Computed values

DFT-r2SCAN gives TlSrO2Cl in C2/m a formation energy of -1.89 eV per atom.